Ti at the bcc Mo Σ19(116)[1$\bar{1}$0] STGB (sitting substitutionally on Mo positions, solute excess counted as 1.63 solute atoms per nm²) was studied in r2SCAN + Landauer transport (remark: this method missed its lab check on pure metals' clean boundaries; may not be converged), where its change in specific resistance relative to the clean grain boundary equals -0.014 fΩ m², its Sharvin-corrected specific resistance equals 0.837 fΩ m², its mean electron reflection probability equals 50.8 % and its conductance per area from the Landauer formula equals 0.6070 ×10¹⁵ S/m².
nitrogen at an asymmetric Σ75 (3 $\bar{4}$ 0)/(2 $\bar{1}$1 10) grain boundary with a misorientation of 52.2° in CsCl-type NiAl (lowest-energy configuration found, 3.25 solute atoms/nm²) was studied in LAK + Landauer transport (remark: the same calculation in r2SCAN missed its lab check on pure metals' clean boundaries; includes any change in the boundary's own structure; may depend on the cell's size; may not be converged), where its change in specific resistance relative to the clean grain boundary equals 0.297 fΩ m².
Within LAK + Landauer transport, W_Si at the (112)[1$\bar{1}$0] STGB in C11b MoSi$_2$ (1.22 at/nm² of solute) (remark: the same calculation in r2SCAN missed its lab check on pure metals' clean boundaries; may not be converged; sensitive to the cell, as the crystal has few channels) is found to have a change in specific resistance relative to the clean grain boundary of -5 fΩ m², a Sharvin-corrected specific resistance of 11.4 fΩ m², a mean electron reflection probability of 57.0 % and a conductance per area from the Landauer formula of 0.05008 ×10¹⁵ S/m².
the hcp Ru (10$\bar{1}$2)[1$\bar{2}$10] symmetrical tilt grain boundary containing S (sitting substitutionally on Ru positions, solute excess counted as 1.46 solute atoms per nm²) was studied in r2SCAN + Landauer transport (remark: this method missed its lab check on pure metals' clean boundaries; may not be converged), where its change in specific resistance relative to the clean grain boundary equals 0.039 fΩ m², its Sharvin-corrected specific resistance equals 0.584 fΩ m², its mean electron reflection probability equals 50.4 % and its conductance per area from the Landauer formula equals 0.8641 ×10¹⁵ S/m².
Within PBEsol + Landauer transport, C at the Σ11 STGB (boundary plane (332), tilt axis [1$\bar{1}$0]) in fcc Cu (interstitial dopant, areal concentration 0.83×10¹⁸ m⁻²) (remark: the same calculation in r2SCAN missed its lab check on pure metals' clean boundaries; may not be converged) is found to have a change in specific resistance relative to the clean grain boundary of 0.063 fΩ m², a Sharvin-corrected specific resistance of 0.245 fΩ m², a mean electron reflection probability of 21.6 % and a conductance per area from the Landauer formula of 0.8798 ×10¹⁵ S/m².
the fcc Rh Σ9 (221)[1$\bar{1}$0] symmetrical tilt grain boundary containing P (interstitial dopant, areal concentration 4.62×10¹⁸ m⁻²) was studied in r2SCAN + Landauer transport (remark: this method missed its lab check on pure metals' clean boundaries; may not be converged), where its change in specific resistance relative to the clean grain boundary equals 0.113 fΩ m², its Sharvin-corrected specific resistance equals 0.517 fΩ m², its mean electron reflection probability equals 53.9 % and its conductance per area from the Landauer formula equals 1.041 ×10¹⁵ S/m².
Within r2SCAN + Landauer transport, Si substituting for Ti at the asymmetric 82° grain boundary (-1 3 -2)/(-1 0 1) in C54 TiSi2 (lowest arrangement found, 4.97 antisite atoms per nm², with a the shortest axis and c the longest) (remark: this method missed its lab check on pure metals' clean boundaries; includes any change in the boundary's own structure) is found to have a change in specific resistance relative to the clean grain boundary of 0.53 fΩ m².
Si at the Σ3 (112)[1-10] symmetric tilt grain boundary in fcc Ir (substituting for Ir, 5.52 solute atoms per nm²) was studied in r2SCAN + Landauer transport (remark: this method missed its lab check on pure metals' clean boundaries; may not be converged), where its change in specific resistance relative to the clean grain boundary equals 0.208 fΩ m², its Sharvin-corrected specific resistance equals 0.783 fΩ m², its mean electron reflection probability equals 61.0 % and its conductance per area from the Landauer formula equals 0.7796 ×10¹⁵ S/m².
interstitial H at the Σ9 (221)[1-10] symmetric tilt grain boundary in CsCl-type RuAl (1.25 solute atoms per nm²) was studied in r2SCAN + Landauer transport (remark: this method missed its lab check on pure metals' clean boundaries; may not be converged), where its change in specific resistance relative to the clean grain boundary equals 0.033 fΩ m², its Sharvin-corrected specific resistance equals 0.883 fΩ m², its mean electron reflection probability equals 54.9 % and its conductance per area from the Landauer formula equals 0.6218 ×10¹⁵ S/m².
Within PBEsol + Landauer transport, Ag on the Al site at the (101)[010] symmetric tilt grain boundary of θ-CuAl$_2$ (4.34 at/nm² of solute) (remark: the same calculation in r2SCAN missed its lab check on pure metals' clean boundaries; a lower structure of the clean boundary exists; may not be converged) is found to have a change in specific resistance relative to the clean grain boundary of -0.005 fΩ m², a Sharvin-corrected specific resistance of 0.633 fΩ m², a mean electron reflection probability of 39.0 % and a conductance per area from the Landauer formula of 0.6166 ×10¹⁵ S/m².
Within PBEsol + Landauer transport, C at the asymmetric 35.4° grain boundary (1 -4 1)/(-11 -4 5) (Σ27) in L12 Al3Sc (lowest-energy configuration found, 1.88 solute atoms/nm²) (remark: the same calculation in r2SCAN missed its lab check on pure metals' clean boundaries) is found to have a change in specific resistance relative to the clean grain boundary of 0.179 fΩ m², a Sharvin-corrected specific resistance of 1.92 fΩ m², an average probability that an electron coming from the (1 $\bar{4}$ 1) grain is reflected of 52.9 %, an average probability that an electron coming from the ($\bar{1}$1 $\bar{4}$ 5) grain is reflected of 51.9 % and a conductance per area from the Landauer formula of 0.2728 ×10¹⁵ S/m².
S on the Si site at the (110) twin boundary in MnP-type NiSi (2.94 at/nm² of solute) was studied in LAK + Landauer transport (remark: the same calculation in r2SCAN missed its lab check on pure metals' clean boundaries; may not be converged), where its change in specific resistance relative to the clean grain boundary equals 0.49 fΩ m², its Sharvin-corrected specific resistance equals 1.68 fΩ m², its mean electron reflection probability equals 50.1 % and its conductance per area from the Landauer formula equals 0.2991 ×10¹⁵ S/m².
Within PBEsol + Landauer transport, Co substituting for Si at the asymmetric 61.9° grain boundary (1 -5 5)/(-7 -1 1) (Σ17) in fluorite CoSi2 (minimum-energy configuration among those tested, 3.96 antisite atoms/nm²) (remark: the same calculation in r2SCAN missed its lab check on pure metals' clean boundaries; includes any change in the boundary's own structure; may depend on the cell's size; without spin, though a magnetic state lies lower; may not be converged) is found to have a change in specific resistance relative to the clean grain boundary of 0.25 fΩ m².
Within PBEsol + Landauer transport, substitutional Al on the Ir site at the 52.2° Σ75 (3 $\bar{4}$ 0)/(2 $\bar{1}$1 10) asymmetric grain boundary in CsCl-type IrAl (minimum-energy configuration among those tested, 5.95 antisite atoms/nm²) (remark: the same calculation in r2SCAN missed its lab check on pure metals' clean boundaries; includes any change in the boundary's own structure; a lower structure may exist; may not be converged) is found to have a change in specific resistance relative to the clean grain boundary of 4.73 fΩ m².